Computed values

Crystal	Space group	System	Theory	Remark	Result
diamond cubic Si	Fd$\bar{3}$m	C$_{i}$–Au$_{Si}$, charge 0, spin 3/2, about Cs symmetry, nucleus: Si with 1 C at 1.83 Å, 3 Si at 2.32 to 2.50 Å and 1 Au at 2.48 Å, 1.83 Å from the atom with the most spin	r²SCAN on HSE06 geometries	a state with opposed spins is lower; the ground state is unsure	local spin population from Voronoi analysis 0.138 electrons
HfO2	Pca21	N on O's site, charge +2, spin 1/2, on the O site with 3 Hf at a mean 2.10 Å, about C1 symmetry, nucleus: Hf with 6 O at 2.05 to 2.20 Å and 1 N at 2.20 Å, 2.2 Å from the atom with the most spin	HSE	the electron may be partly the host's own	local spin population from Voronoi analysis -0.008 electrons; integrated d spin density inside the atomic PAW sphere -0.009 electrons
β-Si$_{3}$N$_{4}$	-	B$_{Si}$, charge 0, spin 1/2, about Cs symmetry, nucleus: Si with 4 N at 1.73 to 1.74 Å, 3.41 Å from the atom with the most spin, mean of 4 alike	PBEsol on HSE06 geometries	-	local spin population from Voronoi analysis 0.001 electrons
zinc-blende Si$_{0.5}$Ge$_{0.5}$	-	Vac$_{Si}$, an ordered alloy, charge -2, spin 1, about C3v symmetry, nucleus: Ge with 4 Si at 2.40 to 2.41 Å, 4.1 Å from the atom with the most spin, mean of 3 alike	r²SCAN on HSE06 geometries	the ground state is unsure	local spin population from Voronoi analysis 0.024 electrons
Si2N2O	Cmc21	Al on Si's site next to a vacancy of N, charge +1, spin 1/2, about C1 symmetry, nucleus: Si with 1 O at 1.59 Å and 2 N at 1.69 Å, 3.12 Å from the atom with the most spin	r²SCAN on HSE06 geometries	this charge is never the stable one; not fully relaxed	local spin population from Voronoi analysis 0.269 electrons
alpha-quartz SiO$_{2}$	-	F$_{i}$–B$_{Si}$, charge -1, spin 1/2, about C1 symmetry, nucleus: F with 1 Si at 1.64 Å, part of the defect, 2.36 Å from the atom with the most spin	r²SCAN on HSE06 geometries	-	local spin population from Voronoi analysis 0.004 electrons
monoclinic ordered Hf$_{0.5}$Zr$_{0.5}$O$_{2}$	Pc	Ga$_{Hf}$, polar orthorhombic phase, Hf and Zr in alternate (001) planes, charge +1, spin 1, about C1 symmetry, nucleus: Hf with 7 O at 2.02 to 2.23 Å, 3.76 Å from the atom with the most spin	DD-PBE0 on HSE06 geometries	a lower, rearranged state exists	local spin population from Voronoi analysis -0.017 electrons
cubic GaAs	-	C$_{i}$, charge +1, spin 1/2, about C2v symmetry, nucleus: Ga with 4 As at 2.44 to 2.45 Å, 6.21 Å from the atom with the most spin, mean of 2 alike	PBEsol on HSE06 geometries	-	local spin population from Voronoi analysis 0.002 electrons
4H-SiC	-	Vac$_{C}$–Vac$_{C}$, 4H polytype, charge +1, spin 1/2, on the hexagonal site of C and the quasi-cubic site of C, about Cs symmetry, nucleus: Si with 3 C at 1.87 to 1.91 Å and 1 Si at 2.62 Å, with the most spin, mean of 2 alike	HSE	-	local spin population from Voronoi analysis 0.234 electrons; spin-up minus spin-down s occupation in the atom's PAW sphere 0.025 electrons; net p-electron spin within the atom's projector augmented-wave sphere 0.089 electrons; integrated d spin density inside the atomic PAW sphere 0.006 electrons
monoclinic ZrO$_{2}$	-	H$_{i}$–H$_{i}$, charge -1, spin 1/2, about C1 symmetry, nucleus: Zr with 7 O at 2.04 to 2.31 Å, 4.01 Å from the atom with the most spin	HSE	this charge is never the stable one	local spin population from Voronoi analysis 0.022 electrons; spin-up minus spin-down s occupation in the atom's PAW sphere 0.002 electrons; integrated d spin density inside the atomic PAW sphere 0.017 electrons
zinc-blende GaP	F-43m	vacancy of P, charge -2, spin 1/2, about C2 symmetry, nucleus: Ga with 4 P at 2.37 to 2.39 Å, 4.26 Å from the atom with the most spin, mean of 2 alike	PBEsol on HSE06 geometries	this charge is never the stable one	local spin population from Voronoi analysis 0.029 electrons